At the rev-vdW-DF2 level, CH₂CNCH₂* on Cu(111) shows a shortest C-Cu distance (adsorbate C, surface Cu) of 1.99 Å, a shortest N-Cu distance (adsorbate N, surface Cu) of 1.98 Å, a max. C-H bond length (adsorbate) of 1.10 Å, a d_C–C of the adsorbed species of 1.38 Å and a max. C-N bond length (adsorbate) of 1.41 Å.